According to r2SCAN on HSE06 geometries, a pair made of a Zr dopant on a Hf site and a N dopant on an O site in monoclinic HfO2 in P2_1/c (charge 0, spin 1/2, on the O site with 3 Hf at a mean 2.08 Å, about C1 symmetry, nucleus: O with 3 Hf at 2.04 to 2.14 Å, 2.8 Å from the atom with the most spin) (remark: this charge is never the stable one) has a quadrupole coupling eQVzz/h of ¹⁷O of -0.62 MHz and a net spin on the atom (in its Voronoi cell) of 0.035 electrons.
According to HSE, a pair made of a Sr dopant on a Zr site and a Ge dopant on a Zr site in m-O2Zr (charge -1, spin 1/2, about C1 symmetry, nucleus: O with 3 Zr at 2.05 to 2.18 Å, 2.72 Å from the atom with the most spin) (remark: this charge is never the stable one; the sign means little, as η is near 1) has a quadrupole coupling eQVzz/h of ¹⁷O of -0.68 MHz and a field-gradient asymmetry η of 0.98.
At the r2SCAN on HSE06 geometries level, a pair made of a Zr dopant on an Al site and a C dopant on an O site in sapphire (Al2O3) (charge 0, spin 1/2, about C1 symmetry, nucleus: O with 4 Al at 1.86 to 1.97 Å, 2.63 Å from the atom with the most spin) shows a quadrupole coupling eQVzz/h of ¹⁷O of 2.05 MHz and a net spin on the atom (in its Voronoi cell) of 0.035 electrons.